Calculated properties

When Au5Ga in R32 (+2% biaxial strain in the (11-20) plane, other dimensions held) is calculated with DFT-PBEsol, the nearest-neighbor distance averaged over all atoms is 2.888 Å, the min. Ga–1NN distance is 2.882 Å and the longest Ga–neighbour distance in the first coordination sphere is 2.957 Å. We ran DFT-PBEsol on In2GaNAs2 in P3m1 (remark: without LO-TO splitting) and found that its highest phonon wavenumber at q = 0 (without LO–TO splitting) is 500 cm⁻¹.